First-principles data

crystal & case & method & remark & energy cost of releasing the etch product from the surface into the gas phase [eV] \\
\hline
6-fold site of α-AlF$_3$(01$\bar{1}$2) & reaction Al(CH3)2* + F* → Al vacancy + AlF(CH3)2(g) at a top Al atom (originally bonded to 6 F), 1.92 nm² cell & HSE06-D3(BJ)//r²SCAN+rVV10 & not checked against measurements & 3.89 \\
SnF$_4$ (001) & reaction SnH4* → Sn vacancy + SnH4(g) at a top Sn atom (originally bonded to 6 F), 1.65 nm² cell & ωB97M-V//r²SCAN+rVV10 & not checked against measurements; a state may be metastable & 2.57 \\
F-covered monoclinic HfO$_2$($\bar{1}$11), 18.3 F atoms/nm² & reaction Hf(OCH3)2* + 2 F* → Hf vacancy + HfF2(OCH3)2(g) at a top Hf atom (originally bonded to 6 F; already out on the surface, 6.3 Å from its lattice site), in a rebuilt form of the surface, 1.31 nm² cell & r²SCAN+rVV10 & not checked against measurements; includes a rearrangement of the surface; the surface has many rebuilt forms, and lower ones may exist; the surface is metastable, as it has a lower form & 3.22 \\
HfF$_4$(100) with a single HfF$_4$ unit added & reaction Hf(HCOO)2* + 2 F* → HfF2(HCOO)2(g) at the added Hf atom (originally bonded to 6 F), 1.52 nm² cell & ωB97M-V//r²SCAN+rVV10 & not checked against measurements & 3.68 \\